compound  case  method  remark  result
Si(111) with one H bonded to every outermost Si atom  etch step H2O2(g) → H2O (near the surface, with no covalent bond to it) + O (on its neighbour Si and the site's own Si), with the surface's Si-Si (the named bond) parted (the first reaction of H2O2 near the Si-Si back bond of (*Si)2SiF2; once the site has reacted with 1 HF), 1.15 nm² surface cell  transition-state theory on HSE06-D3(BJ)//r2SCAN+rVV10  r2SCAN+rVV10 missed its lab check on barriers; another bond may react more easily  log10(rate/s⁻¹) per free site, from the gas at 1 Torr and 25 °C -5.7; log10(rate/s⁻¹) per free site, from the gas at 1 Torr and 250 °C -2.6; log10(rate/s⁻¹) per free site, from the gas at 1 Torr and 600 °C -0.7; log10 of the rate constant (s⁻¹) from the adsorbed state at 25 °C 0.8; log10 of the rate constant (s⁻¹) from the adsorbed state at 250 °C 5.4
bare α-quartz SiO2(0001), closed by siloxane bridges  reaction HfCl4 → HfCl3* + Cl* (dissociative adsorption), 1.44 nm² cell  transition-state theory on ωB97M-V//r2SCAN+rVV10  r2SCAN+rVV10 missed its lab check on barriers; a lower path may exist; may be largely strain; the saddle may be that of another motion  log10(rate/s⁻¹) per free site from the gas at 1 Torr, 100 °C -47.9; log10(rate/s⁻¹) per free site from the gas at 1 Torr, 200 °C -37.7; log10(rate/s⁻¹) per free site from the gas at 1 Torr, 300 °C -31.0; log10(rate/s⁻¹) per free site from the gas at 1 Torr, 400 °C -26.2; log10 of the rate constant in s⁻¹ from the adsorbed state at 100 °C -41.6; log10 of the rate constant in s⁻¹ from the adsorbed state at 200 °C -30.3